* SiI4 adsorbed on the bare (110) facet of Mo, coverage 0.89 per nm², reacted: split into Si (on Mo) and 4 × I (on Mo), 4 I-Si bonds opened: rev-vdW-DF2 minimum Si-Mo distance between adsorbate Si and surface Mo 2.49 Å